Simulation summary

CGa2S in I-42d / LDA / direction-averaged hole mass mh (harmonic mean) 0.321 mₑ
Zr4HfSiN2 in P-6m2, +1.2% biaxial strain in the (0001) plane / GGA-PBEsol / density of states N(E) averaged over approximately EF ± 0.2 eV 0.598 states/eV per atom / strain energy Es 4.241 meV/atom / mean in-plane stress (negative in compression) 3.430 GPa
ordered K2LiAl0.5Ga0.5P2 in I222, (001) in-plane biaxial strain of -0.75% / r²SCAN (remark: doubtful) / direction-averaged hole mass mh (harmonic mean) 2.063 mₑ
Al3ReSi2Zr3 in P-62m, +1% [0001] uniaxial strain / r²SCAN / a-axis length 6.584 Å / lattice constant c 4.152 Å / density 6.360 g/cm3 / mean nearest-neighbour distance 2.657 Å / shortest Si–X distance (X in the first shell) 2.573 Å / distance from Si to its farthest first-shell neighbor 2.854 Å
AlCu2Ti in Fm-3m, (111)-plane biaxial strain: +2.4%, cell clamped out of plane / LDA / density of states N(E) averaged over approximately EF ± 0.2 eV 0.461 states/eV per atom / ⟨vF⟩ 4.623 10⁵ m/s
PtNi5Si6 in Pmm2 / GGA-PBEsol / cell volume per atom 11.9 Å³/atom
HI2Lu in P6_3/mmc, +0.8% [11-20] uniaxial strain / PET-MAD-S 1.6+D3(BJ) (machine-learned potential) / cell volume per atom 25.0 Å³/atom
Co3FeN in Pm-3m, +1.2% [110] uniaxial strain / HSE / density of states N(E) averaged over approximately EF ± 0.2 eV 0.088 states/eV per atom / spin polarization ratio near the Fermi energy -26.95 % / highest spin magnetic moment among all atomic sites 3.408 Bohr magnetons
Ag2CdSnTe4 in I-42m / PET-OMat-S (machine-learned potential) / minimum optical phonon frequency ω_min at the Γ point (imaginary modes negative) 27.95 cm-1
AgGeRh2 in P4/mmm, P4/mmm ordering, 33% unlike pairs / SCAN (remark: doubtful: it includes the strain energy of another functional's geometry) / energy difference ΔE with respect to the Fm-3m ordered configuration -100.3 meV/atom
ordered Ba0.25Sr0.75O in Cmmm / vdW-DF2 (remark: doubtful) / electron band mass 0.54 mₑ
Co5Mn2Ni3 in Amm2 / SevenNet-l3i5 (machine-learned potential) (remark: without LO-TO splitting) / highest-frequency Γ mode without LO–TO splitting 332 cm-1